SCAN+rVV10 gives Sn substituting for Al (site 1 of 5) in Ti3Ru8Al5 in I4mm (1 in 10) an electronic density of states near the Fermi level (within about 0.4 eV) of 0.621 states/eV per atom. LDA gives a (100) slab of ZnCoIr2 in No. 119 (t_film = 3.7 Å) a theoretical band gap of 0.00 eV. MACE-MPA-0 (machine-learned potential) predicts that Ba2Rh in P42/mnm has a formation enthalpy of -0.16 eV per atom. vdW-DF3-opt2 predicts that Ta substituting for Nb in NbSi in P213 (1 in 16) (remark: doubtful: it includes the strain energy of another functional's geometry) has a substitution energy of 0.04 eV. r2SCAN+D3(BJ)-ATM+SOC gives a (11-20) slab of VTaB4 in No. 191 (t_film = 9.1 Å) a surface energy per unit area of 3.08 J m-2. r²SCAN predicts that Sn4SiGe5 in Cm has a unit-cell parameter a of 14.10 angstrom, a b lattice parameter of 4.237 angstrom and a unit-cell edge length c of 10.44 angstrom. GGA-PBEsol gives S substituting for Te in GdRbTe4 in No. 125 (site fraction 1/16) a theoretical ε(lowest unoccupied) − ε(highest occupied) of 0.000 eV. r2SCAN+rVV10 predicts that Pd2CuSn in Pmmm has a volume of 15.2 Å³/atom. N12 gives Ge substituting for Ga in BaSbGaS4 in No. 11 (site fraction 1/4) (remark: doubtful: it includes the strain energy of another functional's geometry) a substitution energy of 1.82 eV. r²SCAN predicts that Hg substituting for Zn in In5Zn2Zr4 in No. 10 (25% Hg-doped) has an electronic density of states near the Fermi level (within about 0.4 eV) of 0.431 states/eV per atom. GGA-PBEsol predicts that a (110) slab of Au2La in No. 74 (t_film = 5.9 Å) has an electronic density of states near the Fermi level (within about 0.2 eV) of 0.801 states/eV per atom. r²SCAN predicts that neutral C in an interstitial position in CuNi4Co3 in No. 10 (periodic cell with 32 atoms) has a largest displacement magnitude among host-lattice atoms of 0.184 angstrom. SG4 gives a (11-20) slab of Ga2Mo3VC2 in No. 156 (t_film = 7.5 Å) a workfunction of 3.93 eV. GGA-PBEsol gives neutral antisite Al on the Co sublattice in Al3Co2RhHf3 in No. 157 (pure-element reservoirs, 27-atom supercell) an E_form of 0.42 eV. r²SCAN gives a (110) slab of RuW8 in No. 139 (t_film = 13.3 Å) a mean nearest-neighbor separation of 2.681 angstrom, a distance between the top and bottom atomic planes of the slab of 11.07 angstrom and a minimum atomic pair distance r_min of 2.643 angstrom. PET-OMAD-S (machine-learned potential) gives CsIBr in No. 8 a modulus of rigidity (Hill average) of 3.07 GPa, a Young's modulus E in the Hill approximation of 8.22 GPa, a highest zone-center phonon frequency of the computed cell of 187.0 cm^-1, a mixing enthalpy with respect to C2/m CsBr2 and C2/m CsI2 of -4.909 meV per atom, a Poisson's ratio (Voigt–Reuss–Hill average) of 0.340 and a longitudinal sound velocity v_l (polycrystalline) of 1.821 km/s. GGA-PBEsol predicts that a neutral Y-on-Pt antisite (5-fold site) in Y2Pt3CuGe4 in P-4m2 (30-atom cell, from the pure elements) has an E_form of 2.66 eV. HSE predicts that 3R-cuprous ferrite has a highest spin magnetic moment among all atomic sites of 4.210 Bohr magnetons. In the lab, it shows an ordered moment of 4.4 μB (delafosite, for Fe). DD-RSH-CAM predicts that ferroelectric lithium niobate has a theoretical maximum bandgap in the neighbourhood of the Fermi energy of 5.933 eV and a theoretical ε(lowest unoccupied) − ε(highest occupied) of 5.933 eV. In experiments on it, the band gap is 4.2 eV (trigonal, single crystal). AM05 gives a neutral La interstitial in LaYGa2Al2 in P-3m1 (24-atom cell) an electronic density of states near the Fermi level (within about 0.4 eV) of 0.439 states/eV per atom. HSE predicts that the (110) surface of Fe4Ge in I4/m (13.1 Å film) has a theoretical band gap of 0.00 eV. r2SCAN+SOC predicts that Ge substituting for As in AlIn3P2As2 in No. 38 (site fraction 1/8) (remark: doubtful: it includes the strain energy of another functional's geometry) has a substitution energy of 1.70 eV. GGA-PBEsol predicts that a (100) slab of V2HfP in No. 63 (t_film = 5.0 Å) has a surface energy per unit area of 2.88 J m-2. r²SCAN gives FeCd4OTe3Se in No. 1 a highest spin magnetic moment among all atomic sites of 3.398 Bohr magnetons and a mixing enthalpy with respect to I-4 Cd4FeOSe4 and I-4 Cd4FeOTe4 of 5.505 meV per atom. EV93 gives a (100) slab of PdK2S2 in No. 55 (t_film = 13.6 Å) an EA of 2.64 eV. HSE predicts that a (11-20) slab of ordered Ba0.5Ca0.5As in No. 187 (t_film = 14.2 Å) has a theoretical band gap of 0.20 eV. r²SCAN predicts that neutral antisite Cu on the Zr sublattice in Cu2TiZrSi4 in No. 99 (periodic cell with 32 atoms) has an electronic density of states near the Fermi level (within about 0.4 eV) of 0.346 states/eV per atom. HSE gives a (100)-cut slab of NiYSiN (ca. 7 Å thick, in the ordered crystal's own setting) a theoretical band gap of 0.00 eV. LDA gives Pb substituting for Ag in Tl2AgAsSe4 in No. 1 (site fraction 1/4) (remark: doubtful: it includes the strain energy of another functional's geometry) a substitution energy of 0.05 eV. r²SCAN predicts that a neutral vacant Zn site (site 1 of 4) in Zn9Sc2Ca in No. 12 (periodic cell with 36 atoms) has an avg. 1NN radial relaxation around the defect (+ outward, − inward) of -0.089 angstrom and a largest displacement magnitude among host-lattice atoms of 0.095 angstrom. HSE gives a (100) slab of ZnNiPt2 in No. 139 (t_film = 3.9 Å) a theoretical band gap of 0.00 eV. GGA-PBEsol gives a neutral vacant Sn site (site 2 of 2) in Sn4Ag2Ni3Pd3 in No. 10 (periodic cell with 24 atoms) an electronic density of states near the Fermi level (within about 0.4 eV) of 0.518 states/eV per atom.